DFT results

Q: What does r²SCAN+rVV10 give for initially bare Rh(100), after adsorbing 20.9 Cl per nm² (1.15 nm² cell) (remark: a rebuilt layer, which a real surface needn't reach; its electronic state is in doubt; r2SCAN+rVV10's magnetism here may be an artefact)?
A: The mean QTAIM (Bader) atomic charge in the starting surface, surface Rh subsequently bonded to 2 added Cl is -0.04 e, the mean net atomic charge (Bader) after modification, surface Rh with 2 added Cl neighbors is 0.24 e, the mean Rh–Rh back-bond length before modification, for back bonds that stay intact, surface Rh bonded to 2 of the added Cl is 2.641 Å and the avg. Rh-Rh back bond length, modified surface, intact bonds, surface Rh with 2 added Cl is 2.630 Å.

Q: What does r²SCAN+rVV10 with HSE06 band edges give for the point defect Au(As) in As2Se3 (C2/m) (Wyckoff letter i, multiplicity 4, bonded to 3 Se, mean bond length 2.47 Å) (remark: a lower state may be missing; such peaks were too low in GaN; this method missed its lab check on levels)?
A: The luminescence peak if a centre of charge 0 captures an electron radiatively is 0.39 eV.

Q: What does r²SCAN+rVV10 give for the point defect Li(Mg) in ordered Mg0.5Zn0.5Se (P-4m2) (ordered alloy)?
A: The unpaired-electron count n_unp at a net charge of +1 is 0.0, the unpaired-electron count n_unp at a net charge of 0 is 1 and the unpaired-electron count n_unp at a net charge of -1 is 0.0.

Q: What does PBEsol ΔSCF on r²SCAN geometries give for Mg on B's site next to a vacancy of N in BN (F-43m) (charge 0, atom: Mg with 3 N at 1.91 Å and 3 B at 2.36 Å, part of the defect) (remark: such values missed their lab check, which had only other elements; the frozen core may make Mg's shifts 10 to 20% too large)?
A: The Mg 2p core-level binding energy shift relative to substitutional Mg on the B site in charge state -1 is 1.45 eV.

Q: What does rev-vdW-DF2 give for the band of the symmetric C-H stretch of CH3 bonded to Si (2 modes per cell) at the reacting site before the step O-H* + O-SiMe2(NMe2)* → (O)2SiMe2* + HNMe2 (earlier: SiMe2(NMe2)2 binds at O-H and loses NMe2 as HNMe2) on hydroxylated α-Al2O3(0001), with 15.3 bridging OH per nm² (1.4 nm² cell) (remark: not checked against measurements)?
A: The absolute IR intensity A per cell (E-field perpendicular to the surface) is 4.5 km/mol.

Q: What does harmonic transition-state theory on r²SCAN+rVV10//rev-vdW-DF2 give for the reaction Ni(Me-amd)* → Ni* + Me-amd* on Si-terminated NiSi2(111) precovered with 5.2 CH3 per nm² (1.15 nm² cell, Me-amd: N,N'-dimethylacetamidinate) (remark: the same calculation in rev-vdW-DF2 missed its lab check on clean surfaces' barriers; the barrier may be too high, as the path starts above the reactants' lowest state; the saddle has no imaginary mode on a rigid slab)?
A: The log10 of the rate constant of the forward reaction in s⁻¹ at 200 °C is -4.4, the log10 of the rate constant of the forward reaction in s⁻¹ at 300 °C is -1.4, the log10 of the rate constant of the forward reaction in s⁻¹ at 400 °C is 0.7 and the log10 of the reverse reaction rate per site in s⁻¹ at unit coverages and 300 °C is 0.6.

Task: estimate the optB88-vdW//rev-vdW-DF2 result for SiH3SiH2 adsorbed on Si-terminated Mo3Si(110) precovered with 14.8 Si per nm² (1.35 nm² cell) (remark: the same calculation in rev-vdW-DF2 missed its lab check on clean surfaces; an adsorbate has partly split; the layer has a lower arrangement that the search missed).
Answer: change in E_ads with respect to the pristine surface (positive = less strongly bound) 0.95 eV

Task: estimate the r²SCAN + T-matrix and Boltzmann transport result for interstitial Pt in 4H-SiC (P63mc) (4H polytype, neutral, averaged over directions) (remark: this method missed its lab check).
Answer: defect concentration for a 10% reduction in lattice thermal conductivity at 300 K 8.6e+17 per cm³ and defect concentration for a 50% reduction in lattice thermal conductivity at 300 K 1.6e+19 per cm³